1. chalcopyrite Ga0.5Al0.5N, point defect V_N^0, under nitrogen-rich conditions: r2SCAN defect formation energy 5.1 eV
2. YAlGeO5 [Pbam], (100) surface, ending in 2 O over Ge, 2 O, Y and Al2O2, from the bulk band edges: r2SCAN ionization energy 8.0 eV
3. Lu3Ga5O12 [Ia-3d], Lu on Ga's site, site 16a at 0 0 0, in the growth that favours it most: r²SCAN with HSE06 band edges (remark: further charges may be stable) formation energy with Fermi level in mid gap 0.69 eV
4. BiSiTe3 [P-31m], I on Te's site: HSE06 transition level above valence band (+1/-1) 0.96 eV, transition level below conduction band (+1/-1) 0.21 eV
5. hexagonal Ni3GeTe2 [P63/mmc, hexagonal]: r²SCAN+rVV10 layer strain when freed -0.2 %, layer spacing in the crystal 8.24 Å, shortest contact between layers 3.84 Å
6. 4H-SiC, O_i–B_Si center: HSE06 (remark: B_Si–O_i(+1) can rearrange into a lower defect; B_Si–O_i can rearrange into a lower defect) net spin moment (charge +1) 0 μB
7. In0.938Rh0.062N [P63mc], random alloy: r2SCAN mean nearest neighbour distances (In–N) 2.17 Å, mean nearest neighbour distances (Rh–N) 2.03 Å
8. monoclinic ZrO2 [P21/c], C on O's site next to C on O's site: HSE06 (remark: a level of C_O–C_O may be missing) metastable transition level above valence band (0/-1) 4.09 eV, metastable transition level below conduction band (0/-1) 1.12 eV, metastable transition level above valence band (-1/-2) 4.08 eV, metastable transition level below conduction band (-1/-2) 1.13 eV, metastable transition level above valence band (-3/-4) 3.57 eV, metastable transition level below conduction band (-3/-4) 1.64 eV
9. Rb2HfSb2O6 [C2/m]: r²SCAN+rVV10 energy of formation -2.2 eV/atom
10. hexagonal Ga2S3 [P61], Ga vacancy, site 6a at 0.01 0.33 0, in the growth that favours it most: r²SCAN with HSE06 band edges (remark: further charges may be stable) formation energy with Fermi level at valence band top (charge +3) 1.01 eV, formation energy with Fermi level at valence band top (charge +2) 0.86 eV, formation energy with Fermi level at valence band top (charge +1) 1.46 eV, formation energy with Fermi level at valence band top (charge 0) 2.20 eV, formation energy with Fermi level at valence band top (charge -1) 2.90 eV, formation energy with Fermi level at valence band top (charge -2) 4.68 eV
11. orthorhombic NaNb3O8 [Ibam, orthorhombic], (011) surface plane, terminated by O over O and 2 O: r2SCAN filled surface states above valence top 0.30 eV, tensile surface stress averaged over directions 4.7 N/m
12. CaFe2O4-type SrY2O4, (100) surface plane, terminated by half a plane of Sr over O, from the bulk band edges: r2SCAN ionization energy 3.8 eV
13. Zr2V3Ru [P63/mmc], (0001) surface, ending in half a plane of Ru over Zr: r2SCAN surface energy 2.7 J/m2
14. orthorhombic Y2Pd [Pnma, orthorhombic], (001) surface plane, terminated by Y over YPd: r2SCAN outer atoms move out from slab middle (Y) -0.04 Å
15. MnPt0.75Rh0.25 [P4/mmm, tetragonal], random solid solution: r2SCAN energy of formation -0.7 eV/atom
16. orthorhombic Na2Pd3O4 [Immm, orthorhombic], (011) surface plane, terminated by Pd over O, from the bulk band edges: HSE06 electron affinity 2.9 eV